Computed values

With DD-r2SCAN + one-dimensional multiphonon theory with HSE06 coupling, we obtain for the point defect O<sub>i</sub> in monoclinic HfO<sub>2</sub> (net spin 1 μB at charge -1 and 0 μB at charge -2) (remark: one charge is never the lowest (negative U); the host also self-traps holes; from an extrapolated curve; other routes probably dominate; near or past the s-wave limit, so it only shows fast capture; such values missed their lab check badly, and real capture can be far faster) a direct multiphonon capture cross-section at 300 K (hole capture at charge -2) of 1.3e-16 cm². Calculations on the point defect Cu<sub>Ga</sub> in GaN (net spin 3 μB at charge +1 and 2 μB at charge 0) with HSE06 + one-dimensional multiphonon theory (remark: near or past the s-wave limit, so it only shows fast capture; such values missed their lab check badly, and real capture can be far faster) yield a direct multiphonon capture cross-section at 300 K (hole capture at charge 0) of 1e-14 cm², a direct multiphonon capture cross-section at 150 K (hole capture at charge 0) of 1.6e-14 cm², a direct multiphonon capture cross-section at 450 K (hole capture at charge 0) of 7.5e-15 cm², a direct multiphonon capture coefficient at 300 K (hole capture at charge 0) of 1e-07 cm³/s and an activation energy of the capture cross-section near 300 K (hole capture at charge 0) of -0.02 eV. Calculations on B on Si's site next to a vacancy of O in α-quartz SiO2 (P3221) (net spin 0 μB at charge +1 and 1 μB at charge 0, in a metastable form at charge +1) with HISS + one-dimensional multiphonon theory with HSE06 coupling (remark: the carrier changes its orbital on the way; such values missed their lab check badly, and real capture can be far faster) yield a direct multiphonon capture cross-section at 300 K (hole capture at charge 0) of 3.5e-22 cm². Calculations on the point defect Se<sub>O</sub> in α-Al<sub>2</sub>O<sub>3</sub> (net spin 1 μB at charge +3 and 0 μB at charge +2, in a metastable form at charge +3 and +2) with r2SCAN + one-dimensional multiphonon theory with HSE06 coupling (remark: one charge is never the lowest (negative U); one vibration describes it poorly; the repulsion is overstated; depends on where the coupling is taken; such values missed their lab check badly, and real capture can be far faster) yield a direct multiphonon capture cross-section at 300 K (hole capture at charge +2) of 3.3e-19 cm². Calculations on Os on Si's site in beta-Si3N4 (P63/m) (net spin 0 μB at charge 0 and 1 μB at charge -1) with r2SCAN + one-dimensional multiphonon theory with HSE06 coupling (remark: the carrier changes its orbital on the way; from an extrapolated curve; depends on where the coupling is taken; such values missed their lab check badly, and real capture can be far faster) yield a direct multiphonon capture cross-section at 300 K (electron capture at charge 0) of 9.6e-20 cm². Calculations on the point defect Mn<sub>Ga</sub> in InGaZnO<sub>4</sub> (P2/m) (with its cations ordered, net spin 3 μB at charge +1 and 4 μB at charge 0) with r2SCAN + one-dimensional multiphonon theory with HSE06 coupling (remark: other routes probably dominate; such values missed their lab check badly, and real capture can be far faster) yield a direct multiphonon capture cross-section at 300 K (electron capture at charge +1) of 1.6e-15 cm². With DD-r2SCAN + one-dimensional multiphonon theory with HSE06 coupling, we obtain for the point defect B<sub>i</sub> in zinc-blende Si<sub>0.5</sub>Ge<sub>0.5</sub> (F-43m) (an ordered alloy, net spin 0 μB at charge +1 and 1 μB at charge 0, in a metastable form at charge +1) (remark: one charge is never the lowest (negative U); from an extrapolated curve; such values missed their lab check badly, and real capture can be far faster) a direct multiphonon capture cross-section at 300 K (hole capture at charge 0) of 1.5e-16 cm². Calculations on the Pt<sub>Si</sub>-Na<sub>i</sub> associate in Si (net spin 1 μB at charge 0 and 0 μB at charge -1) with HSE06 + one-dimensional multiphonon theory (remark: the spin is unsure; from an extrapolated curve; other routes probably dominate; such values missed their lab check badly, and real capture can be far faster) yield a direct multiphonon capture cross-section at 300 K (hole capture at charge -1) of 2e-24 cm², a direct multiphonon capture cross-section at 450 K (hole capture at charge -1) of 6.8e-22 cm² and a direct multiphonon capture coefficient at 300 K (hole capture at charge -1) of 3.1e-17 cm³/s. With HSE06 + one-dimensional multiphonon theory, we obtain for the point defect Au<sub>i</sub> in 4H-SiC (net spin 0 μB at charge +1 and 1 μB at charge 0, in a metastable form at charge +1) (remark: one charge is never the lowest (negative U); depends on where the coupling is taken; such values missed their lab check badly, and real capture can be far faster) a direct multiphonon capture cross-section at 300 K (hole capture at charge 0) of 5.4e-22 cm², a direct multiphonon capture cross-section at 150 K (hole capture at charge 0) of 1.6e-22 cm², a direct multiphonon capture cross-section at 450 K (hole capture at charge 0) of 1.9e-21 cm², a direct multiphonon capture coefficient at 300 K (hole capture at charge 0) of 4.9e-15 cm³/s and an activation energy of the capture cross-section near 300 K (hole capture at charge 0) of 0.07 eV. With HISS + one-dimensional multiphonon theory with HSE06 coupling, we obtain for the point defect Cu<sub>Ga</sub> in monoclinic Ga<sub>2</sub>O<sub>3</sub> (on the Ga site with 6 O neighbours at a mean 2.00 Å, net spin 3 μB at charge +1 and 2 μB at charge 0) (remark: the host also self-traps holes; near or past the s-wave limit, so it only shows fast capture; such values missed their lab check badly, and real capture can be far faster) a direct multiphonon capture cross-section at 300 K (hole capture at charge 0) of 1.1e-14 cm². Calculations on the point defect Al<sub>La</sub> in hexagonal La<sub>2</sub>O<sub>3</sub> (net spin 1 μB at charge +1 and 0 μB at charge 0) with DD-r2SCAN + one-dimensional multiphonon theory with HSE06 coupling (remark: the host also self-traps holes; from an extrapolated curve; such values missed their lab check badly, and real capture can be far faster) yield a direct multiphonon capture cross-section at 300 K (hole capture at charge 0) of 6.6e-15 cm². Calculations on a vacancy of Ge next to interstitial H in diamond-cubic Ge (Fd-3m) (net spin 1 μB at charge -2 and 0 μB at charge -3) with DD-r2SCAN + one-dimensional multiphonon theory with HSE06 coupling (remark: less sure for a partly filled level; from an extrapolated curve; other routes probably dominate; such values missed their lab check badly, and real capture can be far faster) yield a direct multiphonon capture cross-section at 300 K (electron capture at charge -2) of 5.3e-17 cm². Calculations on Te on O's site in monoclinic ZrO2 (P21/c) (on the O site with 4 Zr neighbours at a mean 2.21 Å, net spin 1 μB at charge +3 and 0 μB at charge +2, in a metastable form at charge +2) with HISS + one-dimensional multiphonon theory with HSE06 coupling (remark: it has rearranged away from the named sites; one charge is never the lowest (negative U); other routes probably dominate; such values missed their lab check badly, and real capture can be far faster) yield a direct multiphonon capture cross-section at 300 K (electron capture at charge +3) of 6.1e-20 cm².